First-principles data

[DFT-r2SCAN] K4IBrCl2F4 in Amm2, -1.5% biaxial strain in the (001) plane: εs = 6.9
[MVS] barium silver germanide BaAgGe3 in I4mm: DOS within ~0.2 eV of EF = 0.200 states/eV per atom
[DFT-r2SCAN] MgCdZn2Se2S2 in C2, -1.5% biaxial strain in the (001) plane: theoretical VBM–CBM gap = 2.26 eV
[DFT-PBEsol] CdAlSbS in R3m: theoretical direct band gap = 0.164 eV
[DFT-PBEsol] intermetallic Ti2Rh2Co3Ni in Fmmm, +2.4% uniaxial strain along [001], other dimensions held: frequency of the lowest Γ-point optical mode (negative values denote imaginary frequencies) = 100.5 cm⁻¹
[DFT-HSE06] InB3As4 in Cm: atomic volume = 16.8 Å³/atom
[DFT-r2SCAN] In4GaBAs6 in C222: formation energy from the elements = -0.22 eV atom⁻¹
[DFT-r2SCAN] SrCaPt3Zn in R3m, -0.75% uniaxial strain along [1-100]: atomic volume = 19.0 Å³/atom
[PBEsol on HSE06 bands+SOC] rhombohedral Al4C3: one-third of the trace of the electron mobility tensor at room temperature = 265.5 cm2/V·s, basal-plane electron mobility at room temperature = 332.6 cm2/V·s, electron mobility parallel to c at room temperature = 131.3 cm2/V·s, 300 K electron mobility averaged within the strain plane = 232.0 cm2/V·s, 300 K electron mobility, perpendicular to the plane of strain = 332.6 cm2/V·s, isotropically averaged hole mobility (T = 300 K) = 23.78 cm2/V·s
[DFT (LDA)] potassium beryllium phosphide KBeP in P-6m2: theoretical direct band gap = 1.040 eV
[DFT-r2SCAN] intermetallic PtRh2 in P-3m1: intrinsic resistivity at 300 K = 7.7 micro-ohm cm
[DFT-PBEsol] CaAlGeH in P3m1 (remark: doubtful: the gap is so narrow that the bands may be inverted): conduction-band effective mass = 0.23 m_0
[DFT-r2SCAN] intermetallic Ti2Co3Al in Cmmm: formation energy from the elements = -0.51 eV atom⁻¹
[MACE-MPA-0 (machine-learned potential)] RbScGeCl6 in P312: bulk modulus = 13 GPa
[rVV10] ordered Si0.25Ge0.75Cl2 in Pm: formation energy from the elements = -0.94 eV atom⁻¹
[DFT-r2SCAN] intermetallic CoIr3Pt8 in C2/m (remark: doubtful): formation energy from the elements = 0.02 eV atom⁻¹